DFT results

- wurtzite Ga0.75Sc0.25N with Al on 25% of the cation sites, stress-free, one quasi-random Ga24Sc12Al12N48 cell: r2SCAN+rVV10 (remark: not checked against measurements) longitudinal sound speed along c at open circuit 7.86 km/s
- wz-AlN with B on 8.33% of all cation sites, added plane by plane to adjacent (0001) layers, fully relaxed Al44B4N48 supercell: DFT-HSE06 longitudinal sound speed along c at open circuit 11.33 km/s
- wz-GaN:Be,Ti with 8.33% Be and 8.33% Ti as percentages of all cation sites, fully relaxed, single Ga40Be4Ti4N48 SQS: DFT-HSE06 (remark: not checked against measurements) longitudinal sound speed along c at open circuit 8.06 km/s
- wz-Al0.75Sc0.25N:Ca,Si with 4.17% Ca and 4.17% Si as percentages of all cation sites, fully relaxed, single Al32Sc12Si2Ca2N48 SQS: DFT (LDA) longitudinal sound speed along c at open circuit 9.01 km/s
- wurtzite GaN with 33.3% Sc on the cation sublattice, (0001) film, ε_xx = ε_yy = -2%, single SQS cell (Ga32Sc16N48): DFT (LDA) (remark: not checked against measurements) longitudinal sound speed along c at open circuit 7.44 km/s
- wurtzite BeO with 41.7% Zn on the cation sublattice, fully relaxed, single Be28Zn20O48 SQS: r2SCAN+rVV10 (remark: not checked against measurements) longitudinal sound speed along c at open circuit 8.62 km/s
- wurtzite-type ZnO containing Ti at 2.08% of cation sites and charge-balancing cation vacancies at 2.08% of cation sites, fully relaxed, single Zn46TiO48 SQS: DFT (LDA) (remark: not checked against measurements) longitudinal sound speed along c at open circuit 6.38 km/s
- wurtzite Al0.75Sc0.25N with 16.7% Ga on the cation sublattice, (0001) film, ε_xx = ε_yy = -3%, single SQS cell (Al28Sc12Ga8N48): DFT (LDA) (remark: not checked against measurements) longitudinal sound speed along c at open circuit 9.26 km/s
- wurtzite Al0.83Sc0.17N with 4.17% La on the cation sublattice, fully relaxed, single Al38Sc8La2N48 SQS: DFT (LDA) longitudinal sound speed along c at open circuit 9.12 km/s
- wurtzite AlN with Mg on 16.7% of the cation sites and Ta on 8.33% of the cation sites, (0001) film at -1% biaxial strain, one quasi-random Al36Mg8Ta4N48 cell: r2SCAN+rVV10 (remark: not checked against measurements) longitudinal sound speed along c at open circuit 9.14 km/s
- wurtzite GaN with Mg on 8.33% of the cation sites and Zr on 8.33% of the cation sites, (0001) film at 0% biaxial strain, one quasi-random Ga40Mg4Zr4N48 cell: DFT-PBEsol (remark: not checked against measurements) longitudinal sound speed along c at open circuit 7.42 km/s
- wz-AlN:Ga,Lu with 12.5% Ga and 12.5% Lu as percentages of all cation sites, fully relaxed, single Al36Ga6Lu6N48 SQS: r2SCAN+rVV10 longitudinal sound speed along c at open circuit 8.41 km/s
- wurtzite GaN with 16.7% Yb on the cation sublattice, fully relaxed, single Ga40Yb8N48 SQS: DFT-HSE06 (remark: not checked against measurements) longitudinal sound speed along c at open circuit 6.68 km/s
- B4 Al0.67Sc0.33N with 8.33% P occupancy of the anion site, fully relaxed, single Al32Sc16P4N44 SQS: DFT-HSE06 longitudinal sound speed along c at open circuit 9.00 km/s
- wurtzite ZnO with Mg on 25% of the cation sites, with the dopants confined to every second basal plane, stress-free, Zn36Mg12O48 cell: DFT-PBEsol (remark: not checked against measurements) longitudinal sound speed along c at open circuit 6.60 km/s
- wurtzite GaN with Zn on 25% of the cation sites and Ti on 25% of the cation sites, stress-free, one quasi-random Ga24Zn12Ti12N48 cell: DFT-HSE06 (remark: not checked against measurements) longitudinal sound speed along c at open circuit 7.39 km/s
- wz-GaN:Zn,Si with 25% Zn and 25% Si as percentages of all cation sites, fully relaxed, single Ga24Zn12Si12N48 SQS: r2SCAN+rVV10 (remark: not checked against measurements) longitudinal sound speed along c at open circuit 8.58 km/s
- wurtzite GaN with 50% Sc on the cation sublattice, (0001) film, ε_xx = ε_yy = 0%, single SQS cell (Ga24Sc24N48): DFT (LDA) (remark: not checked against measurements) longitudinal sound speed along c at open circuit 6.46 km/s
- wurtzite AlN with 27.1% Sc on the cation sublattice, (0001) film, ε_xx = ε_yy = 0%, single SQS cell (Al35Sc13N48): r2SCAN+rVV10 (remark: not checked against measurements) longitudinal sound speed along c at open circuit 9.26 km/s
- wurtzite AlN with B on 12.5% of the cation sites and Gd on 12.5% of the cation sites, stress-free, one quasi-random Al36B6Gd6N48 cell: DFT (LDA) longitudinal sound speed along c at open circuit 8.15 km/s
- wurtzite AlN with Ga on 16.7% of the cation sites, stress-free, one quasi-random Al40Ga8N48 cell: DFT-HSE06 longitudinal sound speed along c at open circuit 10.44 km/s
- wurtzite GaN with Mg on 25% of the cation sites and Ge on 25% of the cation sites, stress-free, one quasi-random Ga24Mg12Ge12N48 cell: DFT-r2SCAN (remark: not checked against measurements) longitudinal sound speed along c at open circuit 8.02 km/s
- wurtzite-type Zn0.67Mg0.33O containing In at 8.33% of cation sites and charge-balancing cation vacancies at 4.17% of cation sites, fully relaxed, single Zn26Mg16In4O48 SQS: r2SCAN+rVV10 (remark: not checked against measurements) longitudinal sound speed along c at open circuit 5.75 km/s
- wurtzite AlN with 33.3% Dy on the cation sublattice, fully relaxed, single Al32Dy16N48 SQS: DFT-r2SCAN longitudinal sound speed along c at open circuit 6.84 km/s
- wurtzite ZnO with 8.33% Ca on the cation sublattice, (0001) film, ε_xx = ε_yy = 0%, single SQS cell (Zn44Ca4O48): DFT-PBEsol (remark: not checked against measurements) longitudinal sound speed along c at open circuit 6.13 km/s
- wurtzite GaN with 25% Sb on the cation sublattice, fully relaxed, single Ga36Sb12N48 SQS: DFT-PBEsol (remark: not checked against measurements; the gap is narrow, which makes responses unsure) longitudinal sound speed along c at open circuit 6.41 km/s
- wurtzite AlN with Er on 4.17% of the cation sites, stress-free, one quasi-random Al46Er2N48 cell: DFT-PBEsol longitudinal sound speed along c at open circuit 9.92 km/s
- wurtzite ZnO with 33.3% Mg on the cation sublattice, (0001) film, ε_xx = ε_yy = 0%, single SQS cell (Zn32Mg16O48): r2SCAN+rVV10 (remark: not checked against measurements) longitudinal sound speed along c at open circuit 6.86 km/s
- wurtzite GaN with 16.7% La on the cation sublattice, (0001) film, ε_xx = ε_yy = +2%, single SQS cell (Ga40La8N48): r2SCAN+rVV10 (remark: not checked against measurements) longitudinal sound speed along c at open circuit 6.79 km/s
- B4 Al0.67Sc0.33N with 4.17% As occupancy of the anion site, fully relaxed, single Al32Sc16N46As2 SQS: DFT-r2SCAN longitudinal sound speed along c at open circuit 8.93 km/s
- wz-GaN:Sr,Zr with 12.5% Sr and 12.5% Zr as percentages of all cation sites, fully relaxed, single Ga36Sr6Zr6N48 SQS: DFT-HSE06 (remark: not checked against measurements) longitudinal sound speed along c at open circuit 6.75 km/s
- wz-AlN:Li,P with 16.7% Li and 16.7% P as percentages of all cation sites, fully relaxed, single Al32Li8P8N48 SQS: r2SCAN+rVV10 longitudinal sound speed along c at open circuit 9.59 km/s